{"formula": "hexagonal Hf3Pt2FeAl3", "sg": "P-62m, No. 189", "xc": "HSE06 hybrid DFT", "lowest Γ-point phonon frequency excluding acoustic modes (imaginary reported as negative) [cm^-1]": -221.7}
{"formula": "Fe4CoRh", "sg": "F-43m", "xc": "SevenNet-l3i5 (machine-learned potential)", "lowest Γ-point phonon frequency excluding acoustic modes (imaginary reported as negative) [cm^-1]": -42.83}
{"formula": "trigonal Nb2Ru7Co", "sg": "P3m1, No. 156", "xc": "PET-OMat-S (machine-learned potential)", "lowest Γ-point phonon frequency excluding acoustic modes (imaginary reported as negative) [cm^-1]": 33.10}
{"formula": "CsTcCl6", "sg": "R-3m", "xc": "PET-MAD-S 1.6 (machine-learned potential)", "lowest Γ-point phonon frequency excluding acoustic modes (imaginary reported as negative) [cm^-1]": 23.77}
{"formula": "tetragonal Rb2MgCl2Br2", "sg": "I4/mmm, No. 139", "xc": "DFT (PBEsol)", "lowest Γ-point phonon frequency excluding acoustic modes (imaginary reported as negative) [cm^-1]": 47.97}
{"formula": "TiNi4", "sg": "R-3m", "xc": "DFT (PBEsol)", "lowest Γ-point phonon frequency excluding acoustic modes (imaginary reported as negative) [cm^-1]": 72.37}
{"formula": "AlInSi2O6", "sg": "P312", "xc": "MACE-MPA-0+D3(BJ) (machine-learned potential)", "lowest Γ-point phonon frequency excluding acoustic modes (imaginary reported as negative) [cm^-1]": 88.62}
{"formula": "monoclinic ZnSiPAs", "sg": "Cc, No. 9", "xc": "DFT (PBEsol)", "lowest Γ-point phonon frequency excluding acoustic modes (imaginary reported as negative) [cm^-1]": 83.87}
{"formula": "monoclinic C10H2Cl2O2S2", "sg": "P21/c, No. 14", "case": "under 4 GPa pressure", "xc": "rVV10", "lowest Γ-point phonon frequency excluding acoustic modes (imaginary reported as negative) [cm^-1]": 13.11}
{"formula": "orthorhombic CO2", "sg": "Pbcn, No. 60", "case": "under 4.5 GPa pressure", "xc": "HSE06+D3", "lowest Γ-point phonon frequency excluding acoustic modes (imaginary reported as negative) [cm^-1]": -43.45}
{"formula": "rhombohedral K3TaSeTe3", "sg": "R3m, No. 160", "xc": "r2SCAN meta-GGA", "lowest Γ-point phonon frequency excluding acoustic modes (imaginary reported as negative) [cm^-1]": 46.65}
{"formula": "cubic MnPtCoAl", "sg": "F-43m, No. 216", "xc": "HSE12s", "lowest Γ-point phonon frequency excluding acoustic modes (imaginary reported as negative) [cm^-1]": 159.1}